Simulation summary

compound, space group, case, theory, remark, result, observed
corundum-type V2O3, R-3c, "(10-11) surface, 7.9 Å film", PET-OMat-S (machine-learned potential), -, surface energy 1.72 J/m2, -
CrGeO₄ (110) surface, I4₁md, 4.4 Å slab, HSEsol, doubtful: this k-mesh is coarse for a metal, electron affinity 6.16 eV, -
LaAuS2, C2/m, "(010) surface, 9.2 Å film", r²SCAN+D3(BJ), -, surface energy 0.66 J/m2, -
MoTlOI4, P1, "neutral I vacancy (site 2 of 2), 28-atom cell", r²SCAN+rVV10, not the ground state, net spin moment of the cell 5 μB; largest spin moment on one atom 0.892 μB, -
NiSiP₂, P3m1, "antimony-for-silicon substitution (Sb_Si), site fraction 1/9", PBEsol, -, substitution energy 1.22 eV, -
ordered Cd₀.₁₂₅Zn₀.₈₇₅Se₀.₂₅Te₀.₇₅, Pmm2, "neutral zinc vacancy (V_Zn) (site 5 of 5), relative to the pure elements, supercell of 32 atoms", MS-B86bl, doubtful: it includes the strain energy of another functional's geometry, formation energy 2.35 eV, -
MnIr₃ (111) surface, Pm3̄m, 8.7 Å slab, PBEsol, -, theoretical band gap 0.00 eV, -
TaW₂SnS₈, -, ultrathin sheet, LDA, -, density of states within about 0.4 eV of the Fermi level 0.312 states/eV per atom, -
VPd, Pnma, -, MEAM (force field), -, bulk modulus 217 GPa, -
Ta₈Nb₃ (110) surface, C2/m, 4.4 Å slab, HSE06, -, theoretical band gap 0.00 eV, -
AgTlSnF₆, P312, "neutral interstitial argon atom (Arᵢ), relative to the pure elements, supercell of 27 atoms", HSE06, doubtful: it includes the strain energy of another functional's geometry, formation energy 0.52 eV, -
V₂Ru₃, I4/mmm, "manganese-for-vanadium substitution (Mn_V), site fraction 1/10", r2SCAN, -, lattice constant a 2.980 Å; lattice constant c 15.27 Å; mean distance from the doped site to its 8 nearest neighbours 2.601 Å; change in volume per atom -0.135 %, -
PtSnMoS6, P312, "sheet, 1 layer", HLE17, -, electron affinity 6.94 eV, -
ordered Hf₀.₅Zr₀.₅Ag (110) surface, P4mm, 12.1 Å slab, WC, -, density of states within about 0.2 eV of the Fermi level 0.701 states/eV per atom, -
InBi₂Te₄, R3̄m, "neutral interstitial bismuth (Biᵢ), 28-atom host supercell", r²SCAN+D3(BJ), -, largest shift of a host atom 0.327 Å, -
Bi2OS2, Cmme, "Sb substituting for S (4-fold site), 1 in 12", rVV10, -, lattice constant a 5.702 Å; lattice constant b 5.684 Å; lattice constant c 14.44 Å; mean distance from the doped site to its 4 nearest neighbours 3.029 Å; change in volume per atom 2.776 %, -
MgPt₂Zn₂Ga₂ (112̄0) surface, R3̄m, 4.3 Å slab, BEEF-vdW, -, density of states within about 0.2 eV of the Fermi level 0.484 states/eV per atom, -
Sr₃HfNb₂O₉, P4/mmm, "neutral oxygen vacancy (V_O) (site 2 of 4), relative to the pure elements, supercell of 30 atoms", r²SCAN+rVV10, -, formation energy 6.84 eV, -
La₂AgAuGa₄, Amm2, -, PBEsol, -, density of states within about 0.4 eV of the Fermi level 0.380 states/eV per atom; shear modulus (Hill average) 45.38 GPa; Young's modulus (Hill average) 115.5 GPa; highest zone-centre vibration of the computed cell 212.2 cm⁻¹; energy of mixing from LaAuGa2 and LaAgGa2 in the Cmcm structure 2.077 meV/atom; Poisson's ratio (Hill average) 0.273, -
CaY₂Pd (110) surface, P4/mmm, 10.0 Å slab, HSE06, -, work function 2.99 eV, -
CaCoGa4, Cmcm, -, PBEsol, -, density of states within about 0.4 eV of the Fermi level 0.508 states/eV per atom; shear modulus (Hill average) 44.41 GPa; Young's modulus (Hill average) 111.9 GPa; Poisson's ratio (Hill average) 0.260, -
InSb, -, "titanium-for-indium substitution (Ti_In), site fraction 1/16", r2SCAN, -, lattice constant a 6.540 Å; mean distance from the doped site to its 4 nearest neighbours 2.736 Å; change in volume per atom -0.839 %, -
Cu₂InSn, Pmmn, -, PBEsol, -, density of states within about 0.2 eV of the Fermi level 0.341 states/eV per atom, -
monoclinic Gd₂O₃, -, "hydrogen-for-oxygen substitution (H_O) (site 3 of 5), site fraction 1/18", PBEsol, -, lattice constant a 13.94 Å; lattice constant b 3.558 Å; lattice constant c 8.706 Å; mean distance from the doped site to its 4 nearest neighbours 2.428 Å; change in volume per atom 0.269 %, -
Ti₄NbN₄, I4/m, "neutral niobium vacancy (V_Nb), 36-atom host supercell", r²SCAN+SOC, -, density of states within about 0.4 eV of the Fermi level 0.389 states/eV per atom, -
Sc₂Au₄ZnGa (112̄0) surface, R3̄m, 9.2 Å slab, HISS, doubtful: it includes the strain energy of another functional's geometry, surface energy 1.09 J/m2, -
Ba₃InSb₂O₉, P3̄m1, -, r²SCAN+D3(BJ), -, density of states within about 0.4 eV of the Fermi level 0.052 states/eV per atom, -
SrCoGe2, R-3m, "(11-20) surface, 6.0 Å film", vdW-DF-cx, -, work function 3.20 eV, -
BaPdSbO₆, P312, "neutral interstitial hydrogen atom (Hᵢ), relative to the pure elements, supercell of 27 atoms", SevenNet-0 (machine-learned potential), -, formation energy -1.47 eV, -
ordered Cd₀.₆Hg₀.₄Se₀.₄S₀.₆, Imm2, -, HSE06, -, volume 27.1 Å³/atom, -
perovskite CuSeO3, Pnma, -, HSE12, doubtful, theoretical widest gap near the Fermi level 3.999 eV, CuSeO3 (phase not stated): band gap = 3.9 eV
Sc₈MnFeCu₆, Fmmm, -, N12, -, density of states within about 0.4 eV of the Fermi level 1.038 states/eV per atom; spin polarisation near the Fermi level -19.96 %; largest spin moment on one atom 2.371 μB, -